Simulation summary

isolated system of one neutral calcium atom and one neutral gold atom, lowest state found, V(r)/(Z_1Z_2e²/4πε_0r) by scalar-relativistic r2SCAN (remark: not checked against measurements) → Coulomb screening factor for atoms 0.3 Å apart 0.119, Coulomb screening factor for atoms 0.35 Å apart 0.0931, Coulomb screening factor for atoms 0.4 Å apart 0.0733, Coulomb screening factor for atoms 0.45 Å apart 0.0582, Coulomb screening factor for atoms 0.5 Å apart 0.0469, Coulomb screening factor for atoms 0.6 Å apart 0.0316
bare W(110), reaction HfCp(NMe2)3 → Hf(C5H5)(NMe2)2* + NMe2* (HfCp(NMe2)3 = (cyclopentadienyl)tris(dimethylamido)hafnium) at a full inhibitor layer of HCOOH (bound by HCOOH → CHO2* + ½ H2; 7.4 per nm²), 1.48 nm² cell by rev-vdW-DF2//r2SCAN+rVV10 (remark: not checked against measurements; from a constrained structure, not a true saddle; the inhibitors move aside, over an unknown barrier) → TS energy relative to separated reactants 4.12 eV, activation energy from the adsorbed state 4.82 eV, shift of the transition-state energy by the inhibitor, inhibited less uninhibited surface, each at its best site 6.50 eV
Ge–H oxidation in GeH2(SiH3)–H (SiGe cluster model) by H2O2(aq), single-step oxidation in 1 M etchant, 3 extra water molecules treated explicitly by ωB97M-V/SMD//B3LYP-D4 (remark: this method missed its lab check; B3LYP-D4 and ωB97M-V disagree, so the saddle may be misplaced; probably too high, as this functional overestimates saddles with a long O-O bond; ωB97M-V's barriers for Ge and SiGe are far above those from measured etch rates) → largest free energy barrier at 25 °C measured from the reactants or any preceding minimum 168.8 kJ/mol, lg(k/s⁻¹) per bond from Eyring theory at 25 °C and c(etchant) = 1 mol/L -16.8, log_10 of the second-order transition-state theory rate constant per bond in M⁻¹ s⁻¹ (25 °C, dilute limit) -16.8
gaseous AsOF2, name: difluorooxoarsenic by PBE0-D3(BJ)//ωB97X-D3(BJ) (remark: not checked against measurements) → vertical ionisation energy (VIE) 12.04 eV, adiabatic ionization energy (AIE) 11.06 eV, vertical electron affinity 3.59 eV, electron affinity (adiabatic) 3.92 eV, anion VDE 4.20 eV